Calculated properties

monoclinic Cs₂SnP₂ (C2/c) by r2SCAN+rVV10 → maximum acousto-optic figure of merit M2 for longitudinal waves 130.78 10⁻¹⁵ s³/kg, highest value of the Brillouin figure n⁷p²/(ρv) 1053.3 10⁻⁹ m² s/kg